r²SCAN run on Ba5SrZn6 (space group Cmmm, no. 65) finished: reflectance at a wavelength of 450 nm = 67 %, reflectance at a wavelength of 550 nm = 60 %, reflectance at a wavelength of 633 nm = 54 %, reflectance at a wavelength of 650 nm = 53 %
r²SCAN run on AgGe4Pd3Y2 (space group P-4m2, no. 115) finished: reflectance at a wavelength of 450 nm = 42 %, reflectance at a wavelength of 550 nm = 47 %, reflectance at a wavelength of 633 nm = 59 %, reflectance at a wavelength of 650 nm = 59 %
r²SCAN run on B4Ba2Pt5 (space group C2/m, no. 12) finished: reflectance at a wavelength of 450 nm = 46 %, reflectance at a wavelength of 550 nm = 43 %, reflectance at a wavelength of 633 nm = 46 %, reflectance at a wavelength of 650 nm = 46 %
r2SCAN+rVV10 run on Bi-IV finished: reflectance at a wavelength of 450 nm = 73 %, reflectance at a wavelength of 550 nm = 75 %, reflectance at a wavelength of 633 nm = 76 %, reflectance at a wavelength of 650 nm = 76 %